Calculated properties

crystal & system & theory & remark & result \\
\hline
a-HfO$_{2}$ (6.7 OH/nm²) & Hf atom (in C11H24HfN3; bonded to 3 N and 5 C, and to 2 O of the surface) of reacted HfCp(NMe2)3 (split into C9H17HfN2 (on O) and C2H7N (with H from the slab, with no bond to the surface)), adsorption density 0.84 nm⁻² & r²SCAN ΔSCF on r²SCAN+rVV10 geometries & not checked against measurements; one small patch, and a learned potential made the glass; other products may be lower; less sure for a transition metal in a compound & shift in Hf 4f7/2 binding energy from that of Hf bound to 3 N and 5 C in tris(dimethylamido)cyclopentadienylhafnium vapour -0.50 eV; initial-state part of the Hf 4f7/2 shift (relative to Hf bonded to 3 N and 5 C in gaseous HfCp(NMe2)3) 0.35 eV; final-state (screening) part of the Hf 4f7/2 shift (relative to Hf bonded to 3 N and 5 C in gaseous HfCp(NMe2)3) -0.85 eV \\
low-cristobalite SiO$_{2}$ (101) facet terminated by single silanols at 4.9/nm² & Hf atom (in H3HfO3; bonded to 3 O, and to 2 O of the surface) of the adsorbed product of the step O-HfCl(OH)2* + H2O → O-Hf(OH)3* + HCl (earlier: HfCl4 binds at O-H and loses Cl as HCl, then H2O replaces the grafted group's Cl with OH, releasing HCl (twice)), adsorption density 0.61 nm⁻² & r²SCAN ΔSCF on r²SCAN+rVV10 geometries & not checked against measurements; the product may have lower forms; less sure for a transition metal in a compound & Hf 4f7/2 BE shift from Hf with 4 bonded Cl neighbors in HfCl$_{4}$ vapor -1.39 eV; initial-state component of the Hf 4f7/2 binding energy shift with respect to Hf coordinated by 4 Cl atoms in gaseous HfCl$_{4}$ -1.30 eV; Hf 4f7/2 core-level shift minus its initial-state part, relative to Hf bonded to 4 Cl in gas-phase HfCl$_{4}$ -0.09 eV \\